DFT results

WSi2 [I4/mmm], dissolved Na, rich limits set by the pure elements or spontaneous vacancies, ignoring other compounds
functional: optB86b-vdW on r2SCAN geometries
remark: not checked against measurements; may not be converged with the cell's size; this route is in doubt
equilibrium activation energy of diffusion as an interstitial, from its most stable site (W-rich): 7.22 eV
equilibrium activation energy of diffusion as an interstitial, from its most stable site (Si-rich): 6.91 eV

zirconium(III) nitride [Fm-3m], Ag impurity, rich limits set by the pure elements or spontaneous vacancies, ignoring other compounds
functional: PBEsol on r2SCAN geometries
remark: not checked against measurements
equilibrium activation energy of diffusion as an interstitial, from its most stable site (Zr-rich): 7.00 eV
equilibrium activation energy of diffusion as an interstitial, from its most stable site (N-rich): 9.78 eV

pentatitanium trisilicide [P6<sub>3</sub>/mcm], Cu impurity, rich limits set by the pure elements or spontaneous vacancies, ignoring other compounds
functional: RPBE on r2SCAN geometries
remark: not checked against measurements
equilibrium activation energy of diffusion as an interstitial, from its most stable site (Ti-rich): 1.51 eV
equilibrium activation energy of diffusion as an interstitial, from its most stable site (Si-rich): 1.16 eV

tantalum(IV) carbide [Fm-3m], Au impurity, rich limits set by the pure elements or spontaneous vacancies, ignoring other compounds
functional: PBEsol on r2SCAN geometries
remark: not checked against measurements
equilibrium activation energy of diffusion as an interstitial, from its most stable site (Ta-rich): 8.86 eV
equilibrium activation energy of diffusion as an interstitial, from its most stable site (C-rich): 8.43 eV

nickel monosilicide [Pnma], W impurity, rich limits set by the pure elements or spontaneous vacancies, ignoring other compounds
functional: PBEsol on r2SCAN geometries
remark: not checked against measurements
equilibrium activation energy of diffusion as an interstitial, from its most stable site (Ni-rich): 3.58 eV
equilibrium activation energy of diffusion as an interstitial, from its most stable site (Si-rich): 4.75 eV

tungsten monocarbide [P-6m2], Mg impurity, rich limits set by the pure elements or spontaneous vacancies, ignoring other compounds
functional: RPBE on r2SCAN geometries
remark: not checked against measurements
equilibrium activation energy of diffusion as an interstitial, from its most stable site (W-rich): 7.66 eV
equilibrium activation energy of diffusion as an interstitial, from its most stable site (C-rich): 8.06 eV

Ta4N3 [I4/mmm], dissolved Al, an ordered alloy, rich limits set by the pure elements or spontaneous vacancies, ignoring other compounds
functional: r²SCAN
remark: not checked against measurements
equilibrium activation energy of diffusion as an interstitial, from its most stable site (Ta-rich): 8.45 eV
equilibrium activation energy of diffusion as an interstitial, from its most stable site (N-rich): 8.73 eV

TiB2 [P6/mmm], dissolved Mo, rich limits set by the pure elements or spontaneous vacancies, ignoring other compounds
functional: r²SCAN
remark: not checked against measurements; may not be converged with the cell's size; this route is in doubt
equilibrium activation energy of diffusion as an interstitial, from its most stable site (Ti-rich): 11.79 eV
equilibrium activation energy of diffusion as an interstitial, from its most stable site (B-rich): 15.15 eV

TiSi2 [Fddd], dissolved Pt, rich limits set by the pure elements or spontaneous vacancies, ignoring other compounds
functional: RPBE on r2SCAN geometries
remark: not checked against measurements
equilibrium activation energy of diffusion as an interstitial, from its most stable site (Ti-rich): 2.77 eV
equilibrium activation energy of diffusion as an interstitial, from its most stable site (Si-rich): 2.98 eV

hafnium(III) nitride [Fm-3m], Mn impurity, rich limits set by the pure elements or spontaneous vacancies, ignoring other compounds
functional: PBEsol on r2SCAN geometries
remark: not checked against measurements
equilibrium activation energy of diffusion as an interstitial, from its most stable site (Hf-rich): 5.26 eV
equilibrium activation energy of diffusion as an interstitial, from its most stable site (N-rich): 7.15 eV

Ta4N5 [I4/m], dissolved Si, rich limits set by the pure elements or spontaneous vacancies, ignoring other compounds
functional: RPBE on r2SCAN geometries
remark: not checked against measurements
equilibrium activation energy of diffusion as an interstitial, from its most stable site (Ta-rich): 4.51 eV
equilibrium activation energy of diffusion as an interstitial, from its most stable site (N-rich): 6.27 eV

W2C [P-31m], dissolved Si, rich limits set by the pure elements or spontaneous vacancies, ignoring other compounds
functional: r²SCAN
remark: not checked against measurements
equilibrium activation energy of diffusion as an interstitial, from its most stable site (W-rich): 3.44 eV
equilibrium activation energy of diffusion as an interstitial, from its most stable site (C-rich): 3.49 eV

moly disilicide [I4/mmm], Pt impurity, rich limits set by the pure elements or spontaneous vacancies, ignoring other compounds
functional: RPBE on r2SCAN geometries
remark: not checked against measurements; may not be converged with the cell's size; this route is in doubt
equilibrium activation energy of diffusion as an interstitial, from its most stable site (Mo-rich): 5.38 eV
equilibrium activation energy of diffusion as an interstitial, from its most stable site (Si-rich): 6.19 eV

niobium subnitride [P-31m], Ni impurity, rich limits set by the pure elements or spontaneous vacancies, ignoring other compounds
functional: PBEsol on r2SCAN geometries
remark: not checked against measurements
equilibrium activation energy of diffusion as an interstitial, from its most stable site (Nb-rich): 2.24 eV
equilibrium activation energy of diffusion as an interstitial, from its most stable site (N-rich): 3.83 eV

dititanium nitride [P4<sub>2</sub>/mnm], Al impurity, rich limits set by the pure elements or spontaneous vacancies, ignoring other compounds
functional: r²SCAN
remark: not checked against measurements
equilibrium activation energy of diffusion as an interstitial, from its most stable site (Ti-rich): 2.91 eV
equilibrium activation energy of diffusion as an interstitial, from its most stable site (N-rich): 5.12 eV

tantalum disilicide [P6<sub>2</sub>22], Mg impurity, rich limits set by the pure elements or spontaneous vacancies, ignoring other compounds
functional: PBEsol on r2SCAN geometries
remark: not checked against measurements
equilibrium activation energy of diffusion as an interstitial, from its most stable site (Ta-rich): 5.72 eV
equilibrium activation energy of diffusion as an interstitial, from its most stable site (Si-rich): 5.45 eV

hafnium(IV) carbide [Fm-3m], Cu impurity, rich limits set by the pure elements or spontaneous vacancies, ignoring other compounds
functional: RPBE on r2SCAN geometries
remark: not checked against measurements
equilibrium activation energy of diffusion as an interstitial, from its most stable site (Hf-rich): 4.70 eV
equilibrium activation energy of diffusion as an interstitial, from its most stable site (C-rich): 3.58 eV

molybdenum mononitride [Pnma], Cu impurity, rich limits set by the pure elements or spontaneous vacancies, ignoring other compounds
functional: PBEsol on r2SCAN geometries
remark: not checked against measurements; the perfect host can distort, which makes this less sure; this route is in doubt
equilibrium activation energy of diffusion as an interstitial, from its most stable site (Mo-rich): 6.10 eV
equilibrium activation energy of diffusion as an interstitial, from its most stable site (N-rich): 7.17 eV

NbC [Fm-3m], dissolved Ru, rich limits set by the pure elements or spontaneous vacancies, ignoring other compounds
functional: optB86b-vdW on r2SCAN geometries
remark: not checked against measurements; this route is in doubt
equilibrium activation energy of diffusion as an interstitial, from its most stable site (Nb-rich): 6.82 eV
equilibrium activation energy of diffusion as an interstitial, from its most stable site (C-rich): 6.94 eV

molybdenum monocarbide [P-6m2], Co impurity, rich limits set by the pure elements or spontaneous vacancies, ignoring other compounds
functional: optB86b-vdW on r2SCAN geometries
remark: not checked against measurements
equilibrium activation energy of diffusion as an interstitial, from its most stable site (Mo-rich): 4.72 eV
equilibrium activation energy of diffusion as an interstitial, from its most stable site (C-rich): 5.17 eV

titanium(IV) carbide [Fm-3m], Mg impurity, rich limits set by the pure elements or spontaneous vacancies, ignoring other compounds
functional: r²SCAN
remark: not checked against measurements
equilibrium activation energy of diffusion as an interstitial, from its most stable site (Ti-rich): 6.19 eV
equilibrium activation energy of diffusion as an interstitial, from its most stable site (C-rich): 6.99 eV

tungsten mononitride [Pm-3m], Cu impurity, rich limits set by the pure elements or spontaneous vacancies, ignoring other compounds
functional: r²SCAN
remark: not checked against measurements; this route is in doubt
equilibrium activation energy of diffusion as an interstitial, from its most stable site (W-rich): 4.16 eV
equilibrium activation energy of diffusion as an interstitial, from its most stable site (N-rich): 4.49 eV

niobium(III) nitride [P-6m2], Co impurity, rich limits set by the pure elements or spontaneous vacancies, ignoring other compounds
functional: optB86b-vdW on r2SCAN geometries
remark: not checked against measurements
equilibrium activation energy of diffusion as an interstitial, from its most stable site (Nb-rich): 5.87 eV
equilibrium activation energy of diffusion as an interstitial, from its most stable site (N-rich): 8.54 eV

zirconium(IV) carbide [Fm-3m], Cu impurity, rich limits set by the pure elements or spontaneous vacancies, ignoring other compounds
functional: RPBE on r2SCAN geometries
remark: not checked against measurements
equilibrium activation energy of diffusion as an interstitial, from its most stable site (Zr-rich): 4.23 eV
equilibrium activation energy of diffusion as an interstitial, from its most stable site (C-rich): 3.35 eV